Simulation summary

non-crystalline InGaZnO₄, O atom (neighbours Zn at 1.89 Å (which has 4 O), Zn at 1.91 Å (3 O), In at 2.07 Å (5 O); 2.46 Å from the defect) at an O vacancy (charge 0; the missing O was bonded to 1 In, 1 Ga and 1 Zn; nearest metals In at 1.4 Å, Ga at 1.6 Å, Zn at 2.3 Å, Zn at 2.8 Å and Zn at 3.0 Å), 1 eV broadening, energy scale calibrated to ZnO's measured peak; r2SCAN with a full core hole (remark: not checked against measurements; a learned potential made the glass); oxygen K-edge photoabsorption cross section at peak 1 of 3: 0.85 Mb; maximum cross-section σ_max of O K-edge absorption peak 2 of 3: 1.00 Mb; σ_abs at the 3rd of 3 O K-edge peaks: 0.49 Mb